Computed values

We ran r²SCAN on the Pb3In2Te3I2(011) surface [Cmcm] and found that its surface energy γ is 0.08 J m⁻².

We ran PBEsol on the (20-23) surface of Ta4CN3 [P63/mmc] and found that its surface energy γ is 3.09 J m⁻².

We ran r²SCAN+rVV10 on the ordered Hg0.25Cd0.75Te2(11-23) surface [R-3] (remark: perhaps lowered by a distortion) and found that its surface energy γ is 0.39 J m⁻².

When the Hf12Os9Au5(100) surface [Cmmm] is calculated with r²SCAN, the surface energy γ is 1.29 J m⁻².

We ran r²SCAN on the NiIrP6(301) surface [Pn-3] and found that its surface energy γ is 1.25 J m⁻².

When the Ti2GaO(10-12) surface [P63/mmc] is calculated with r²SCAN, the surface energy γ is 1.58 J m⁻².

We ran r²SCAN on the BeS(021) surface [Cc] and found that its surface energy γ is 0.78 J m⁻².

When the BiBO3(211) surface [P213] is calculated with r²SCAN (remark: perhaps lowered by a distortion), the surface energy γ is 0.47 J m⁻².

We ran r²SCAN on the CrRu11AlGe11(10-11) surface [P3] and found that its surface energy γ is 1.87 J m⁻².

We ran r²SCAN on the MgHfZr4N6(001) surface [Cmmm] and found that its surface energy γ is 1.52 J m⁻².

When the MgSi4C4O(01-14) surface [P3m1] is calculated with PBEsol (remark: may be polar), the surface energy γ is 3.10 J m⁻².

We ran r²SCAN+rVV10 on the CsIn3Br6(001) surface [Pnnm] (remark: perhaps lowered by a distortion) and found that its surface energy γ is 0.16 J m⁻².